DFT results

## (2×1)-reconstructed Si₀.₅Ge₀.₅(100) surface with one H bonded to each dimer atom and 3.3 HCl per nm² added afterward, recoil ejection of GeHSiCl3 from the surface, E_kick = 9.963 eV away from the surface along its normal, on GeHSiCl₃ as a whole, single run, 1 Ge-Ge and 1 Ge-Si anchoring bonds, Ge 3.46 Å below the topmost atom, 1.22 nm² cell, 0 K
r2SCAN molecular dynamics results
height gain of the GeHSiCl₃ after 178.99 fs: 3.53 Å